Computed values

r2SCAN + SOC gives free carriers (electrons) in orthorhombic Cu<sub>2</sub>ZnGeSe<sub>2</sub>S<sub>2</sub> in Pmn2<sub>1</sub> (remark: The undoped crystal's own electrons and holes change the coefficient by 10 μV/K or more up to 10¹⁸ per cm³ at 900 K, and the second set's often at heavier doping and lower temperature too. Those values hang on the gap, and on giving electrons and holes the same relaxation time. r2SCAN usually makes a gap too narrow. HSE06 gives these bands a gap of 1.45 eV) a Seebeck coefficient at 900 K and a carrier concentration of 1e+18 cm⁻³ of -346 uV/K, a Seebeck coefficient at 900 K and a carrier concentration of 1e+19 cm⁻³ of -284 uV/K, a Seebeck coefficient at 900 K and a carrier concentration of 1e+20 cm⁻³ of -172 uV/K and a Seebeck coefficient at 900 K and a carrier concentration of 1e+21 cm⁻³ of -94 uV/K.